Simulation summary

Task: estimate the r²SCAN+D3(BJ)-ATM result for the (010) surface of TiSi3C4 [Cm] (6.3 Å film).
Answer: surface formation energy 2.45 J/m2

Task: estimate the HSE06 result for a neutral In monovacancy (VIn) (site 2 of 3) in AlGaIn3Sb5 [Imm2, #44] (30-site supercell).
Answer: theoretical widest gap in the density of states around E_F 0.446 eV and theoretical E_LUMO − E_HOMO 0.000 eV

Task: estimate the HSE06 result for the (110) surface of Hf5Te4 [I4/m] (15.0 Å film) (remark: doubtful: it includes the strain energy of another functional's geometry).
Answer: surface formation energy 0.55 J/m2

Task: estimate the HSE03 result for the (001) surface of Nb2W [I4/mmm] (14.6 Å film).
Answer: average DOS within approximately ±0.2 eV of the Fermi level 0.797 states/eV per atom

Q: What does PBEsol give for Au3CuNi5 [Imm2, #44]?
A: The E_form is 0.08 eV/atom.

Task: estimate the rev-vdW-DF2 result for a Hf dopant on a Sc site (HfSc) in Heusler Cu2GaSc (on 1 of 8 sublattice sites) (remark: doubtful: it includes the strain energy of another functional's geometry).
Answer: substitutional energy 0.24 eV

Task: estimate the PBEsol result for a Ni dopant on a Fe site (NiFe) in B3Fe2 [P6_3/mmc, #194] (x_Ni = 6.25%).
Answer: average DOS within approximately ±0.4 eV of the Fermi level 0.397 states/eV per atom

Q: What does HSE06 give for a (10-10)-oriented surface of Cu2GaRhSc4 [R-3m, #166] (6.6 Å slab) (remark: doubtful: it includes the strain energy of another functional's geometry)?
A: The surface formation energy is 1.58 J/m2.